Computed values

* InCu3Se4(100) slab (space group No. 121), 11.2 Å thin film: DFT (r2SCAN) vacuum work function 5.2 eV
* TaSrBa2O6 (space group No. 12): SevenNet-0 (machine-learned potential) G_H 27.94 GPa, E_VRH 75.56 GPa, Poisson's ratio (Hill) 0.352, polycrystalline longitudinal sound velocity 4.415 km s⁻¹, transverse sound velocity v_t of the polycrystalline aggregate 2.110 km s⁻¹, Debye temperature derived from elastic moduli 275.2 K
* NbTaK2O6 (space group No. 107), Hf-for-Nb substitution (HfNb), sublattice concentration 1/4: PBEsol+U (remark: doubtful) cell spin magnetic moment 0.408 Bohr magnetons, max. atomic spin moment m_s 0.025 Bohr magnetons
* Al6PAs5(010) slab (space group No. 8), 18.0 Å thin film: PET-OMAD-S (machine-learned potential) surface energy 0.8 J m⁻²